First-principles data

formula  symmetry  case  method  remark  highest Γ-point phonon frequency [cm⁻¹]
tetragonal YLuV$_{2}$O$_{8}$  I-4m2  -  HSE  without LO-TO splitting  943
Ga2Al2BP5  R3m  +1% biaxial strain in the (10-10) plane  GGA-PBEsol  without LO-TO splitting  692
tetragonal Pt$_{8}$B$_{3}$C  P422  on the lattice of Fe8B3C  MACE-MPA-0 (machine-learned potential)  without LO-TO splitting  733
tetragonal MgGa$_{2}$GeN$_{4}$  I-42m  -1.5% uniaxial strain along [001], other dimensions held  HSE  without LO-TO splitting  758
TiIrAl4  Cmmm  -  HSE  without LO-TO splitting  419
tetragonal CaMnCoP$_{2}$  I-4m2  -  PET-OMat-S (machine-learned potential)  without LO-TO splitting  416
CdHgSeTe  Pm  +1.6% uniaxial strain along [001]  MACE-MPA-0 (machine-learned potential)  without LO-TO splitting  158
trigonal CdTiSO$_{6}$  P312  -  PET-OMAD-S+D3(BJ) (machine-learned potential)  without LO-TO splitting  747